Simulation summary

* zinc-blende Si0.5Ge0.5, Zn atom occupying a Si lattice site (Zn_Si), ordered compound, not a random alloy, M_tot(q = 0) = 2 μB, M_tot(q = -1) = 1 μB: r²SCAN (remark: the spin is unsure; depends on the cell's size) configuration-coordinate difference ΔQ between the q = 0 and q = -1 equilibrium geometries 0.69 amu^½ Å, largest single-atom relaxation between charge states 0 and -1 0.02 Å
* nitrided SiO2 on the polar faces of 4H-SiC, O atom (bonded to 3 Si at 1.75 to 1.76 Å; 4.2 Å from the defect's centre; 3.1 Å into the amorphous SiO2 from the interface at the Si face (0001) of 4H-SiC) at an O vacancy (charge +2; 5.4 Å into the amorphous SiO2 from the interface at the C face (000-1) of 4H-SiC) in a stack: HSE06 ΔSCF (remark: atoms' shifts narrowly missed their lab check; one small model of the interface; not converged with the cell's size) O 1s CLS vs. the same atom with the defect absent 2.68 eV
* GaAl7N8 (Cm), Re on Al's site, an ordered alloy, on the 4b site with 4 N neighbours at a mean 1.89 Å: HSE06 r_min(Re–N), charge state q = +1 1.90 Å, displacement of Re from the lattice site in charge state +1 0.26 Å, r_min(Re–N), charge state q = 0 1.98 Å, displacement of Re from the lattice site in charge state 0 0.39 Å, r_min(Re–N), charge state q = -1 2.08 Å, displacement of Re from the lattice site in charge state -1 0.15 Å
* MgSiO3 (amorphous), reaction Mg-O + H2 → Mg-H + H-O of one molecule with one Mg-O bond, one scissile bond of 1.91 Å picked for a low-energy TS, attacked Mg centre bearing 5 O, departing O bearing 1 Si and 2 Mg at 88° and 170° to the scissile bond: transition-state theory on r2SCAN+rVV10 (remark: not checked against measurements; a learned potential made the glass; other bonds change too; may be several orders of magnitude too high; the search is unsure in glasses with a metal; rough, as the saddle's unstable mode wasn't resolved; the attacked bond doesn't fully break; no tunnelling or back reaction) base-10 logarithm of the unimolecular rate constant in s⁻¹ for reaction of the pre-reactive complex at 25 °C -11.6, log₁₀ of the pseudo-first-order rate constant per bond in s⁻¹, in equilibrium with gas at 1 bar and 25 °C -15.6